Q: What does r2SCAN+rVV10 give for the band of the O-H stretch of hydrogen-bonded OH bonded to Si (one mode per cell) at the reacting site before the step O-MoCl4* + SiH4 → O-MoHCl3* + SiH3Cl (earlier: MoCl5 binds at O-H and loses Cl as HCl) on alpha-cristobalite SiO2 (101) surface carrying 4.9 × 10¹⁴ single silanols/cm² (1.6 nm² surface cell) (remark: not checked against measurements)?
A: The per-cell infrared absorption intensity for light polarized normal to the surface is 70 km/mol.